Within r2SCAN meta-GGA, Mg3Ag2Zn [#65] is found to have a mean Bader basin volume (Mg) of 6.3 Å³, a mean Bader basin volume (Ag) of 30.1 Å³ and a mean Bader basin volume (Zn) of 27.5 Å³.
Sc3CuAl3Ge2 [#189] was studied in r2SCAN meta-GGA, where its mean Bader basin volume (Sc) equals 11.6 Å³, its mean Bader basin volume (Cu) equals 24.3 Å³, its mean Bader basin volume (Al) equals 12.3 Å³ and its mean Bader basin volume (Ge) equals 29.2 Å³.
Ir2Sn3 [#15] was studied in r2SCAN meta-GGA, where its mean Bader basin volume (Ir) equals 23.1 Å³ and its mean Bader basin volume (Sn) equals 20.9 Å³.
Within r2SCAN+rVV10, RbTlBr4 [#52] is found to have a mean Bader basin volume (Rb) of 28.1 Å³, a mean Bader basin volume (Tl) of 23.8 Å³ and a mean Bader basin volume (Br) of 41.5 Å³.